Bi2Sb2Te3Se3 (R3m)
functional: r2SCAN+rVV10
gap slope with pressure: -84.9 meV/GPa
calculated gap slope with log volume: 2.48 eV
calculated least direct gap slope with log volume: 2.48 eV
hydrostatic bulk modulus: 29.2 GPa

rhombohedral Rb4HgAs2 (rubidium mercury arsenide) (R-3m, rhombohedral)
functional: r2SCAN+rVV10
gap slope with pressure: 110 meV/GPa
calculated gap slope with log volume: -1.73 eV
calculated least direct gap slope with log volume: -2.31 eV
hydrostatic bulk modulus: 15.7 GPa

NaAl(AsO4)F (C2/c)
functional: DFT (r2SCAN)
gap slope with pressure: 60.2 meV/GPa
calculated gap slope with log volume: -6.17 eV
calculated least direct gap slope with log volume: -6.17 eV
hydrostatic bulk modulus: 102 GPa

MgZn2F6 (P42/mnm)
functional: DFT (r2SCAN)
gap slope with pressure: 23.8 meV/GPa
calculated gap slope with log volume: -2.67 eV
calculated least direct gap slope with log volume: -1.97 eV
hydrostatic bulk modulus: 112 GPa

tetragonal Ca3Mn2O6 (calcium manganese oxide) (I4/mmm, tetragonal)
functional: r2SCAN+U
gap slope with pressure: -7.3 meV/GPa
calculated gap slope with log volume: 0.97 eV
calculated least direct gap slope with log volume: 0.97 eV
log moment slope with log volume: 0.27
hydrostatic bulk modulus: 134 GPa

Ba2PF (P3m1)
functional: r2SCAN+rVV10
gap slope with pressure: 23.5 meV/GPa
calculated gap slope with log volume: -0.72 eV
calculated least direct gap slope with log volume: -0.81 eV
hydrostatic bulk modulus: 30.6 GPa

triclinic C3H7O8Yb (P-1, triclinic)
functional: r2SCAN+rVV10
gap slope with pressure: 7.5 meV/GPa
calculated gap slope with log volume: -0.15 eV
calculated least direct gap slope with log volume: -0.19 eV
log moment slope with log volume: 0.01
hydrostatic bulk modulus: 20.5 GPa

triclinic C9H13CuIN9S3 (P-1, triclinic)
functional: r2SCAN+rVV10
gap slope with pressure: 42.4 meV/GPa
calculated gap slope with log volume: -0.51 eV
calculated least direct gap slope with log volume: -0.54 eV
hydrostatic bulk modulus: 12.1 GPa